monoclinic HfO<sub>2</sub> (P2<sub>1</sub>/c), F–Mg complex (F<sub>O</sub>–Mg<sub>Hf</sub>), charge 0, spin 1/2, on the O site with 3 Hf at a mean 2.08 Å, about C1 symmetry, nucleus: O with 2 Hf at 2.00 to 2.01 Å and 1 Mg at 2.13 Å, 2.72 Å from the atom with the most spin; r²SCAN on HSE06 geometries (remark: this charge is never the stable one; in a test radical the isotropic part was over 25% off the all-electron value); isotropic part of the ¹⁷O hyperfine tensor: -10.3 MHz; axial component of the ¹⁷O hyperfine tensor, (A∥ − A<sub>iso</sub>)/2: -10.3 MHz
beta-Ga2O3 (C2/m), interstitial C, charge +1, spin 1/2, about C1 symmetry, nucleus: Ga with 6 O at 1.91 to 2.10 Å, 2.76 Å from the atom with the most spin; DD-PBE0 on HSE06 geometries (remark: this charge is never the stable one; the isotropic part lacks core polarization); isotropic hf interaction constant a of ⁶⁹Ga: 80.9 MHz; dipolar hyperfine coupling T(⁶⁹Ga) (A∥ = A<sub>iso</sub> + 2T): 2.18 MHz
bare GaN(10-10), etch step CCl4(g) → CCl3 (on 2 Ga) + Cl (on 1 Ga), where the CCl3 is held only through its Cl, with no bond from its C to the surface (CCl4 breaking its C-Cl bond), 0.99 nm² cell; rev-vdW-DF2//r²SCAN+rVV10 (remark: not checked against measurements; a far lower form of the product probably exists; the path was followed in a higher electronic state); ΔE (separated reactants → product): -0.33 eV
amorphous oxide of In and Zn in the atomic ratio 1:5, O atom (bonded to 1 In and 3 Zn at 1.88 to 2.22 Å), undefected host, quenched structure no. 6; r²SCAN with semicore states (remark: such values missed their lab check; a learned potential made the glass; the sign means little, as η is near 1); ¹⁷O NMR quadrupolar coupling parameter C_Q: 1.25 MHz
GeS<sub>2</sub> in non-crystalline form, reaction S-S + NH3 → S-NH2 + H-S of one molecule with one S-S bond, at one typical 2.02 Å bond, attacked S bonded to 1 S and 1 Ge, leaving S bonded to 1 S and 1 Ge at 105° to the bond; transition-state theory on r²SCAN+rVV10 (remark: not checked against measurements; a learned potential made the glass; may be several orders of magnitude too high; the highest of 2 saddles; no tunnelling or back reaction); log₁₀ of the elementary-step rate constant in s⁻¹ once the molecule has reached the bond, at 25 °C: -31.5; log₁₀ of the pseudo-first-order rate constant per bond in s⁻¹, in equilibrium with gas at 1 bar and 25 °C: -32.6
a-InGaZnO (In:Ga:Zn = 2:1:2), Ga atom (bonded to 5 O; to 4 O without the defect; 2.55 Å from the defect) at interstitial H (charge -1; as a hydroxyl; nearest metals Ga at 2.3 Å, Ga at 2.5 Å, Ga at 2.6 Å, Zn at 2.6 Å and In at 2.6 Å); r²SCAN (remark: not checked against measurements; a learned potential made the glass; metals trap two of the electrons, and in HSE06 such forms are almost never as stable as charge +1; includes a lasting rearrangement of the glass; without the cell's charged background, about 0.2 eV higher per unit of positive charge; with the core hole its sign may differ); initial-state Ga 1s core-level shift (CLS) from the mean Ga binding energy in the defect-free film: 0.28 eV; initial-state Ga 1s core-level shift (CLS) from the same atom's binding energy in the pristine structure: -0.18 eV
the reaction SiH4* → SiH3* + H* on Si-terminated tetragonal MoSi2(112) precovered with 2.4 (CH3)3CN per nm², 1.65 nm² cell; harmonic transition-state theory on RPBE//rev-vdW-DF2 (remark: the reactant is unbound in this method, so this means little); log₁₀ of the forward rate constant k<sub>f</sub> (s⁻¹) at 200 °C: -3.9; log₁₀ of the forward rate constant k<sub>f</sub> (s⁻¹) at 300 °C: -1.3; log₁₀ of the forward rate constant k<sub>f</sub> (s⁻¹) at 400 °C: 0.4
two-dimensional WS<sub>2</sub> monolayer, one impact of a neutral 15 eV Ar atom, θ = 0°, impact parameters 0.49 Å to the topmost S and 1.42 Å to W 1.6 Å below the top, T = 0 K, depth z positive into the slab from the highest host atom, z < 0 above it; r²SCAN molecular dynamics (remark: one trajectory, not a mean); distance between the projectile and the closest atom at time 1.3 fs: 3.72 Å; distance between the projectile and the closest atom at time 8.9 fs: 3.08 Å; distance between the projectile and the closest atom at time 16.7 fs: 2.46 Å; distance between the projectile and the closest atom at time 25.1 fs: 1.93 Å; distance between the projectile and the closest atom at time 29.3 fs: 1.83 Å; distance between the projectile and the closest atom at time 42.4 fs: 2.20 Å
amorphous oxide of In and Ga in the atomic ratio 3:1, In atom (with a share of the trapped electrons; neighbours O at 2.07, 2.22 and 2.33 Å; nearest metal In at 3.06 Å; 4.11 Å from the defect) at interstitial H (charge -1; as a hydroxyl; nearest metals In at 2.3 Å, In at 2.4 Å, In at 2.7 Å, In at 2.9 Å and In at 2.9 Å); r²SCAN (remark: not checked against measurements; a learned potential made the glass; metals trap two of the electrons, and in HSE06 such forms are almost never as stable as charge +1; without the cell's charged background, about 0.2 eV higher per unit of positive charge; with the core hole its sign may differ); initial-state In 1s core-level shift (CLS) from the mean In binding energy in the defect-free film: 0.41 eV; initial-state In 1s core-level shift (CLS) from the same atom's binding energy in the pristine structure: 0.23 eV
polar o-phase (Pca21) Hf<sub>0.5</sub>Zr<sub>0.5</sub>O<sub>2</sub> (010) film with 6 layers of metal ions and vacuum on both sides, polar axis c, Hf and Zr in alternate planes, 2×1 cell, bare, doped with 1 Sr for Hf and 1 O vacancy per 53 Å² cell, dopants in the outermost cation layer; r²SCAN on r²SCAN+rVV10 geometries (remark: not checked against measurements); solution energy relative to rock-salt SrO and monoclinic HfO<sub>2</sub>: -1.219 eV per Sr; change in vacuum-level offset upon doping (face nearer the dopants minus far face): -1.52 eV
amorphous In-Ga-Zn oxide (In:Ga:Zn = 2:3:1), H atom (neighbours In at 1.81 Å (which has 5 O), In at 2.23 Å (5 O); nearest O at 2.49 and 2.60 Å) at an O vacancy with one H 2.1 Å away (charge -1; as H on metal; the missing O was bonded to 1 In and 2 Ga; the metals nearest to the vacant site are Ga at 1.6 Å, Ga at 1.6 Å, In at 2.3 Å, Ga at 3.5 Å and Ga at 3.8 Å); HSE06 on r²SCAN geometries (remark: such values missed their lab check, which had only other elements; a learned potential made the glass; metals trap two of the electrons, and in HSE06 such forms are almost never as stable as charge +1); C_Q(²H): 0.042 MHz; asymmetry parameter η of the electric field gradient tensor: 0.44
the second transition state in the aqueous cleavage of the Si-N bond of Si(OH)3-NHSiH3 (a cluster model of silicon nitride) by H3PO4, 2 further explicit waters, etchant at 1 mol/L, associative path; at this point: Si-N breaks; ωB97M-V/SMD//B3LYP-D4; Wiberg index of the scissile Si–N bond to the leaving group: 0.17; IAO atomic charge at the Si centre: 1.91 e; charge of the departing N atom in the intrinsic atomic orbital basis: -0.99 e
hexagonal BN, Mg–O complex (Mg<sub>B</sub>–O<sub>N</sub>), at the experimental lattice constants, -1 charge state, spin-1/2, near-Cs symmetry; HSE; integrated spin density summed over all B sites: 0.61 electrons; integrated spin density summed over all Mg sites: 0.17 electrons; integrated spin density summed over all N sites: 0.18 electrons; integrated spin density summed over all O sites: 0.04 electrons
a free-standing (110) film of 6 cation layers cut from tetragonal (P42/nmc) ZrO2, indexed on a 3.6 × 3.6 × 5.2 Å cell, with 1 HCl taken up on each face per 26 Å² cell; r²SCAN on r²SCAN+rVV10 geometries (remark: not checked against measurements; the bare film is only metastable; it may have no barrier to the lower form; only metastable); energy of adsorption on the initially bare film, per HCl (negative when energetically favoured): -1.675 eV
gas-phase ion-pair formation e⁻ + NiF(iPr-amd) → NiF⁻ + iPr-amd⁺ (rearranged) + e⁻, iPr-amd: N,N'-diisopropylacetamidinato; ωB97M-V//ωB97X-D3(BJ) (remark: not checked against measurements; a ground state's spin is unsure; an electronic state is unsure); thermochemical threshold at 0 K: 7.92 eV
single Pb adatom on the Cu(100) surface; r²SCAN+rVV10 (remark: this method missed its lab check on barriers); E<sub>d</sub> (hopping, easiest direction): 0.367 eV
elementary step Ir(CH<sub>2</sub>CHCH<sub>2</sub>)<sub>3</sub>* → Ir(CH<sub>2</sub>CHCH<sub>2</sub>)<sub>2</sub>(CH<sub>2</sub>CHCH)* + H* on CH<sub>2</sub>CHCH<sub>2</sub>-covered Ir(211) with 2.2 preadsorbed CH<sub>2</sub>CHCH<sub>2</sub> per nm², lateral cell area: 1.82 nm²; harmonic transition-state theory on rev-vdW-DF2 (remark: this method missed its lab check on clean surfaces' barriers; may be too fast, as any rise to the separated fragments isn't counted); log₁₀ of the forward rate constant k<sub>f</sub> (s⁻¹) at 200 °C: 11.7; log₁₀ of the forward rate constant k<sub>f</sub> (s⁻¹) at 300 °C: 12.0; log₁₀ of the forward rate constant k<sub>f</sub> (s⁻¹) at 400 °C: 12.2; log10 of the reactive sticking coefficient at 300 °C, neglecting site blocking by the layer: 0.0
bare (10-10) β-Si<sub>3</sub>N<sub>4</sub>, surface N atom (bonded to 4 Si; 1.9 Å below the adsorbate-free surface's top heavy atom) beside intact adsorbed acetic acid, surface coverage 0.76 nm⁻²; r²SCAN on r²SCAN+rVV10 geometries (remark: at best metastable, as a reacted form is lower; a bond of the surface opens); ground-state Bader charge of N: -2.29 e; q<sub>Bader</sub>(N) with the core hole (hole charge included): -1.75 e
ordered Hf<sub>0.5</sub>Zr<sub>0.5</sub>O<sub>2</sub> (Pc), Cr substitutional on Hf (Cr<sub>Hf</sub>), polar orthorhombic phase, Hf and Zr in alternate (001) planes, charge +1, spin 1/2, about C1 symmetry, nucleus: O with 1 Cr at 1.61 Å, 1 Hf at 2.61 Å and 1 Zr at 2.70 Å, 1.61 Å from the atom with the most spin; HSE (remark: may be spin-contaminated); spin-up minus spin-down p occupation in the atom's PAW sphere: -0.192 electrons
cubic Y<sub>2</sub>O<sub>3</sub>, F–vacancy complex (F<sub>O</sub>–V<sub>O</sub>), charge 0, spin 1/2, about C1 symmetry, nucleus: Y with 5 O at 2.27 to 2.32 Å, 4.05 Å from the atom with the most spin; HSE; site spin magnetisation (Voronoi-cell integration): 0.099 electrons; s contribution to the site's PAW-sphere spin magnetisation: 0.009 electrons; spin-up minus spin-down p occupation in the atom's PAW sphere: 0.016 electrons; N<sub>d</sub>↑ − N<sub>d</sub>↓ in the atom's PAW sphere: 0.034 electrons
am-In<sub>2</sub>O<sub>3</sub>, In atom (bonded to 5 O at 2.07 to 2.38 Å), undefected host, quenched structure no. 5; LAK on r²SCAN geometries (remark: such values missed their lab check, which had only other elements; a learned potential made the glass); C_Q (e²qQ/h) of ¹¹⁵In: 282 MHz
rhombohedral YOF (R-3m), As on O's site; G0W0@r²SCAN + r²SCAN relaxation energies (remark: a charge may not be stable; the host's gap may be too narrow; not converged with the cell's size; not checked against measurements); transition level ε(+1/0) measured from the VBM: 3.71 eV; transition level ε(0/-1) measured from the VBM: 3.90 eV
V<sub>2</sub>N (P-31m), fluorine trapped by the vanadium vacancy, F coordinated by 3 V and 1 N; r²SCAN (remark: rough, from a coarse k-mesh); relaxation volume ΔV<sub>rel</sub>: 1.2 Å^3
rhombohedral Bi<sub>2</sub>Se<sub>3</sub>, S substitutional on Se (S<sub>Se</sub>), Wyckoff 3a site with 6 Bi neighbours, mean distance 3.07 Å, under the most favourable growth conditions, Δμ_S = -0.03 eV and Δμ_Se = 0 eV relative to the elemental phases; r²SCAN+rVV10 with HSE06 band edges (remark: not checked against measurements); formation energy E<sub>f</sub> of the defect with charge 0 for a Fermi level at the top of the valence band: 0.04 eV; defect formation energy at mid-gap: 0.04 eV